At the PET-OMat-S (machine-learned potential) level, KFeS3 (space group #166) shows a heat of formation of -0.50 eV/atom.
According to hybrid DFT (HSE06), Sn_{Pt} in diplatinum silicide (space group #139) (1 in 16) has an average DOS within approximately ±0.4 eV of the Fermi level of 0.268 states/eV per atom.
At the hybrid DFT (HSE06) level, Ta8CuN9 (space group R3m) (close pair) shows an average DOS within approximately ±0.4 eV of the Fermi level of 0.196 states/eV per atom.
At the SG4 level, neutral Bi_{Te} (next to 1 Bi and 5 In) in In3BiTe4 (space group #139) (32-atom cell) shows an average DOS within approximately ±0.4 eV of the Fermi level of 0.468 states/eV per atom.